With HSEsol, we obtain for a neutral Ir-on-Rh antisite in Ti2Ir3Rh3 [P-6m2] (24-atom cell) a near-Fermi-level density of states (DOS, window half-width ≈ 0.4 eV) of 0.557 states/eV per atom.